First-principles data

SnZn2GeS6 (R3) | PBE+D3(BJ) (remark: doubtful: the cell and its end members may not have kept one structure) | E_mix (ref. ZnSnS3 and ZnGeS3, both R3c) 5.218 meV atom⁻¹